Simulation summary

formula  space group  theory  density of states within about 0.2 eV of the Fermi level [states/eV per atom]
tetragonal Hf5Zn4Al  P4/mmm, tetragonal  GGA-PBEsol  0.461